First-principles data

unsupported (101) nanosheet comprising 4 cationic layers of t-Hf0.5Zr0.5O2 (P42/nmc), indexed with a = 3.6 Å, b = 3.6 Å, c = 5.2 Å, alternating Hf/Zr layers, no adsorbates
functional: r²SCAN+rVV10
remark: not checked against measurements
bond length averaged over cation layer 1 counting inward from the surface with the higher vacuum level E_vac: 2.159 angstrom
bond length averaged over cation layer 2 counting inward from the surface with the higher vacuum level E_vac: 2.158 angstrom
bond length averaged over cation layer 3 counting inward from the surface with the higher vacuum level E_vac: 2.159 angstrom
bond length averaged over cation layer 4 counting inward from the surface with the higher vacuum level E_vac: 2.159 angstrom

a free-standing (011) film of 8 cation layers cut from polar orthorhombic (Pca21) ZrO2, polar axis c, with 2 × (OH⁻ added on the positive face and H⁺ added on the negative face) per 38 Å² cell
functional: r²SCAN+rVV10
remark: not checked against measurements
mean cation–anion bond length in cation layer 1 (numbered from the positively polarized face): 2.095 angstrom
mean cation–anion bond length in cation layer 2 (numbered from the positively polarized face): 2.143 angstrom
mean cation–anion bond length in cation layer 3 (numbered from the positively polarized face): 2.146 angstrom
mean cation–anion bond length in cation layer 4 (numbered from the positively polarized face): 2.159 angstrom
mean cation–anion bond length in cation layer 5 (numbered from the positively polarized face): 2.161 angstrom
mean cation–anion bond length in cation layer 6 (numbered from the positively polarized face): 2.152 angstrom

free-standing HfO2 slab (parent phase: monoclinic P21/c, orientation: (111), cation layers: 10), pristine surface
functional: r²SCAN+rVV10
remark: not checked against measurements
average bond distance in metal layer 1 counting inward from the surface (mean of top and bottom): 2.100 angstrom
average bond distance in metal layer 2 counting inward from the surface (mean of top and bottom): 2.122 angstrom
average bond distance in metal layer 3 counting inward from the surface (mean of top and bottom): 2.124 angstrom
average bond distance in metal layer 4 counting inward from the surface (mean of top and bottom): 2.125 angstrom
average bond distance in metal layer 5 counting inward from the surface (mean of top and bottom): 2.125 angstrom